Calculated properties

TlSnCl3 (R-3), neutral Tl-on-Sn antisite, 30-atom cell by r2SCAN+rVV10 → average nearest-neighbor outward relaxation at the defect site 0.884 angstrom, largest host-atom relaxation distance 1.070 angstrom
MgPb3Sn2Te6 (No. 2), neutral V_Te (next to 2 Mg, 3 Pb and 1 Sn), 36-atom cell by r2SCAN → average nearest-neighbor outward relaxation at the defect site -0.095 angstrom, largest host-atom relaxation distance 0.596 angstrom